Calculated properties

substitutional Sb on an Si site at the coincidence interface between tetragonal MoSi2(110) and Ti(0001), replacing the most compressed Si, coverage one solute atom per 0.71 nm², 4:9 matching of surface cells, rotation 0.1°, Ti strain 2.8% and 2.5%
functional: r²SCAN
remark: not checked against measurements; an idealized interface, with no sites tried inside the Ti; a lower structure may exist; a lower, rearranged form isn't counted
segregation energy relative to a substitutional site in bulk MoSi2 (negative = favorable segregation): -0.05 eV

diamond(100)-2×1 with two H per dimer (one per atom) and an adsorbed HF coverage of 2.0 nm⁻², A = 1.01 nm² per surface cell
functional: RPBE//r2SCAN+rVV10
remark: a rebuilt layer, which a real surface needn't reach; r2SCAN+rVV10 missed its lab check on level shifts
vacuum-level shift ΔE_vac from the unmodified surface, with the slab-interior potential as reference: 0.73 eV

Pt (Fm-3m, no. 225), freestanding 1.13 nm thick membrane with (111) surface orientation, made, 5 atomic planes, ordered array of 7.5 Cl adatoms per nm² on the upper surface, at 300 K, current flow in the [1-21] direction
functional: GGA-PBEsol
remark: not checked against measurements; the adsorbed atoms are so close that they probably repel and overlap
Sharvin conductance per unit width: 22.6 G₀/nm
area-specific ballistic conductance G_bal/A: 1.55 ×10¹⁵ S/m²
per-area ballistic conductance ratio (G/A)/(G/A)_bulk: 0.716
relative conductivity σ/σ_bulk (constant-τ approximation, same τ for both): 0.472
ballistic conductance relative to the clean film along the same crystal direction: 0.833

Ir in place of one Si atom 1.6 Å below the Ni/Si-terminated NiSi(010) surface, axes b < a < c
functional: BEEF-vdW on rescaled rev-vdW-DF2 geometries
remark: the same calculation in rev-vdW-DF2 missed its lab check on pure metals; a host atom moved far off its site; metastable, as a structure with a displaced host atom lies lower
E_f(Ir_Si) with respect to solid Ir and Si: 0.63 eV
impurity segregation energy, E(this site) − E(same site type 5.0 Å deep): -1.53 eV

hydroxyl-terminated monoclinic HfO2(-111) with 2.3 terminal and 2.3 bridged OH per nm², band of the bend of OH bonded to two Hf (the 3rd highest in wavenumber of 4 such; one mode per cell) at the reacting site after the step (O)2HfCl2* + H2O → (O)2HfCl(OH)* + HCl (earlier: HfCl4 binds at O-H and loses Cl as HCl, then the grafted group loses Cl as HCl to another O-H), A_cell = 1.3 nm²
functional: rev-vdW-DF2
remark: such values missed their lab check in r2SCAN+rVV10; the product may have lower forms
ω_harm: 766 1/cm

β-Si3N4 (0001) surface without adsorbates, C atom (in CF2; bonded to 2 F, and to N of the surface) of reacted CF4 (split into CF2 (on N) and 2 × F (on Si)), at a coverage of 0.67/nm²
functional: HSE06 ΔSCF on r2SCAN+rVV10 geometries
remark: its lab check passed, but had no case like this; the surface is metastable, as it has a lower form; other products may be lower; less sure, as electrons probably drifted into a level that the hole pulls down
C 1s core ionization energy (relative to the vacuum level of the surface with no adsorbate, calibrated using one experimental peak): 296.57 eV

amorphous indium-gallium oxide (3:1 In:Ga), O atom (bonded to 4 In; to 3 In without the defect; 3.63 Å from the defect) at interstitial H (charge -1; as H on metal; nearest metals Ga at 1.6 Å, In at 2.4 Å, In at 3.1 Å, In at 3.3 Å and Ga at 3.6 Å)
functional: HSE06 on r2SCAN geometries
remark: such values missed their lab check; a learned potential made the glass; usually not the lowest form at this charge; includes a lasting rearrangement of the glass
¹⁷O quadrupole coupling C_Q (eQV_zz/h): 2.92 MHz

TiN(111), with a full layer of NH in the places of the next N, surface N atom (bonded to H and 3 Ti, and to Ti of the adsorbate; level with the adsorbate-free surface's top heavy atom; one of 2 alike) beside the adsorbed product of the step N-Ti(NEtMe)3* + NH3 → N-Ti(NH2)(NEtMe)2* + HNEtMe (earlier: Ti(NEtMe)4 binds at N-H and loses NEtMe as HNEtMe), coverage 1.08 per nm²
functional: RPBE ΔSCF on r2SCAN+rVV10 geometries
remark: its lab check passed, but had no case like this; an idealized termination; the product may have lower forms
binding energy of the N 1s photoemission line (zero at the Fermi level, calibrated using one measured line): 396.68 eV
N 1s BE shift from the substrate signal: -0.54 eV

coherently strained Si0.75Ge0.25 on (001) silicon, Si atom (bonded to 3 Si at 2.36 to 2.50 Å; 2.0 Å from the defect's centre; 7.8 Å into the Si from the other interface) at a Si vacancy (charge 0; 7.5 Å into the Si from the interface) in a stack
functional: PBEsol ΔSCF on HSE06 geometries
remark: atoms' shifts narrowly missed their lab check; one small model of the interface; the frozen core made Si's shifts 12% too large in test molecules; includes this model's interface dipole
Si 2p binding energy shift referenced to the average in the interior of defect-free Si0.75Ge0.25: -0.07 eV
Si 2p core-level shift in the initial-state approximation, relative to the average for atoms inside the Si0.75Ge0.25 in the absence of the defect: 0.38 eV
contribution of final-state effects to the silicon 2p XPS peak shift from the mean position inside the Si0.75Ge0.25 without the defect: -0.45 eV

Rh growth on Rh(111) by thermal ALD with sequential exposures to Rh(hexafluoroacetylacetonate)(CO)2 and Al(CH3)3, doses: 10 Pa for 2 s then 100 Pa for 10 s, with 5 s purges, hfac: hexafluoroacetylacetonate
functional: a mean-field microkinetic model on r2SCAN+rVV10//rev-vdW-DF2 (worse than guessing on published processes)
remark: this model missed its lab check; the model has no sink for the precursor's carbon, so any that stays limits growth; saturation is unsure, as dense layers rebuild the surface; the slab's lower magnetic state isn't used; the cycles deposit an excess of the co-reactant's metal, with solid AlF3 favoured; the co-reactant alone keeps depositing its own metal
net Rh gain per ALD cycle at a substrate temperature of 400 °C: 0.0052 atoms/nm²

Ga2O3 in the amorphous state, O atom (bonded to 3 Ga; 3.37 Å from the defect) at interstitial H (charge -1; as H on metal; nearest metals Ga at 1.6 Å, Ga at 2.3 Å, Ga at 3.0 Å, Ga at 3.1 Å and Ga at 3.2 Å)
functional: HSE06 on r2SCAN geometries
remark: such values missed their lab check; a learned potential made the glass; usually not the lowest form at this charge
¹⁷O quadrupole coupling C_Q (eQV_zz/h): 4.35 MHz

molybdenite (MoS2) (P6_3/mmc, no. 194), nearest-neighbor Nb_Mo–O_S pair, 2H polytype, at the measured lattice, charge -1, atom: Nb with 1 O at 2.08 Å and 5 S at 2.44 to 2.45 Å, part of the defect
functional: r2SCAN ΔSCF
remark: such values missed their lab check, which had only other elements
Nb 3d core-level binding energy shift relative to substitutional Nb on the Mo site in charge state -1: 0.24 eV
Nb 3d initial-state CLS vs. Nb_Mo (q = -1): 0.22 eV
core-hole screening contribution to the Nb 3d binding-energy shift with respect to substitutional Nb_Mo with charge -1: 0.02 eV

reaction of adsorbed ZrI4 with adsorbed AlH3 to adsorbed AlH3I and adsorbed ZrI3 on Al-terminated D0₂₃-ZrAl3(110)
functional: rev-vdW-DF2
remark: this method puts whole depositions too far uphill
reaction energy with each species adsorbed separately: 0.41 eV

a shorted capacitor of wurtzite Al0.67Sc0.33N (0001) between W(110) electrodes, 10 cation planes thick, ordered alloy with zigzag chains of the rarer cation, bcc W strained to fit the film, abrupt single-domain model, at the interface that the polarization points away from
functional: r2SCAN+rVV10
remark: not checked against measurements
N(film)–W(electrode) contacts per unit interface area: 18.1 per nm²
shortest N(film)–W(electrode) distance: 2.06 angstrom
⟨d⟩ of N(film)–W(electrode) contacts: 2.31 angstrom
Al(film)–W(electrode) contacts per unit interface area: 18.1 per nm²
shortest Al(film)–W(electrode) distance: 2.68 angstrom
⟨d⟩ of Al(film)–W(electrode) contacts: 3.05 angstrom

Al4Sb3As (P-43m), Sr on Al's site, an ordered alloy
functional: G0W0@r2SCAN + r2SCAN+rVV10 relaxation energies
remark: spin-orbit coupling matters here, and is left out; not converged with the cell's size; not checked against measurements
trap level E_t − E_v (0/−): 0.54 eV

Mo2C (Pbcn, no. 60), Ga_Mo, chemical potentials bounded by the elemental phases or spontaneous vacancy formation, competing compounds not considered
functional: optB86b-vdW on r2SCAN geometries
remark: not checked against measurements
defect formation energy of dissolved Ga, Mo-rich chemical potentials, bulk Ga reference: 1.82 eV
defect formation energy of dissolved Ga, C-rich chemical potentials, bulk Ga reference: 1.54 eV

O/Ir(111) at θ = 1/4 ML, fcc hollow sites, (2×2), band of the bend of CH bonded to two C and Ru (mixed with the C-C stretch of CH bonded to two C and Ru; the 4th highest in wavenumber of 6 such; 6 modes per cell) at the reacting site after the step Ru(EtCp)2 → C14H17Ru* + H* (Ru(EtCp)2 dissociates at a C-H bond of an ethyl's CH3), A_cell = 1.0 nm²
functional: rev-vdW-DF2
remark: such values missed their lab check in r2SCAN+rVV10; the product may have lower forms
mean harmonic wavenumber weighted by IR intensity: 1018 1/cm

Si3H8(ad) → SiH3SiH2(ad) + SiH3(ad) on RhSi(011) (MnP prototype, axis lengths b < a < c, Si-terminated) with Si precoverage 12.6 nm⁻², lateral cell area: 1.58 nm²
functional: r2SCAN+rVV10//rev-vdW-DF2
remark: the same calculation in rev-vdW-DF2 missed its lab check on clean surfaces' barriers; the search may have missed a lower arrangement of the layer
forward activation barrier from the adsorbed reactant: 0.71 eV
reverse reaction barrier with respect to separately adsorbed products: 1.91 eV
E_a,app (from the gas-phase reactant): 0.15 eV

Ni3Si (Pm-3m, no. 221), cleavage fracture on (100) planes, L1₂ structure, asymmetric cut across a 1.73 Å interlayer gap, Ni and Si outermost on one side, only Ni on the other
functional: r²SCAN
remark: r2SCAN probably overstates the clean faces' magnetism
unrelaxed separation energy at an opening displacement of 0.15 Å: 0.171 J m⁻²
unrelaxed separation energy at an opening displacement of 0.3 Å: 0.581 J m⁻²
unrelaxed separation energy at an opening displacement of 0.45 Å: 1.119 J m⁻²
unrelaxed separation energy at an opening displacement of 0.51 Å: 1.344 J m⁻²
unrelaxed separation energy at an opening displacement of 0.6 Å: 1.691 J m⁻²
unrelaxed separation energy at an opening displacement of 0.8 Å: 2.433 J m⁻²

Ti2AlC (P6_3/mmc, no. 194), MAX phase, uniaxial tension along [0001], all other stress components relaxed
functional: r²SCAN
lateral strain normal to both the tensile axis and [2-1-10] at 1% elongation: -0.1 %
lateral strain normal to both the tensile axis and [2-1-10] at 2.5% elongation: -0.4 %
lateral strain normal to both the tensile axis and [2-1-10] at 5% elongation: -0.6 %
lateral strain normal to both the tensile axis and [2-1-10] at 7.5% elongation: -0.9 %
lateral strain normal to both the tensile axis and [2-1-10] at 10% elongation: -1.2 %
lateral strain normal to both the tensile axis and [2-1-10] at 12.5% elongation: -1.6 %

clean surface of amorphous Al2O3, ligand transfer O* + COF2 → O-COF* + F*, which hands F to a top Al atom (originally bonded to 3 O), A = 1.11 nm² per surface cell
functional: HSE06-D3(BJ)//r2SCAN+rVV10
remark: not checked against measurements; a halogen has also taken the site of a surface O; one patch of a glass that a learned potential made
best-site reaction energy, ΔE_r, with the separated reactants as the zero of energy: -3.09 eV

layered hexagonal (held flat) AlN with Hf on 6.25% of the cation sites and compensating vacancies on 2.08% of the cation sites, clamped to the wurtzite phase's (0001) plane at +3% biaxial strain, one quasi-random Al44Hf3N48 cell
functional: GGA-PBEsol
remark: not checked against measurements
cell parameter a: 3.242 angstrom
c: 4.322 angstrom

Al3Ti (I4/mmm, no. 139), freestanding [110]-oriented nanowire, 0.86 nm in diameter,, D0_22, 20-atom repeat unit (Al15Ti5)
functional: r²SCAN
remark: magnetic here, unlike the bulk, perhaps spuriously
mean bond-length relaxation (d_relaxed − d_ideal)/d_ideal from the ideal cut: -1.5 %
maximum wire width measured from nucleus to nucleus: 7.3 angstrom

ferroelectric LiTaO3 (R3c, no. 161), P_O
functional: HSE
d_min(P–O), q = +7: 1.71 angstrom